{"formula": "AgBC4N4", "sg": "P-43m", "xc": "vdW-DF3-opt2", "ΔEf [eV/atom]": 0.3}
{"formula": "tetragonal Au4BrClRb6", "sg": "I4/mmm, #139", "xc": "r2SCAN", "static k value": 8}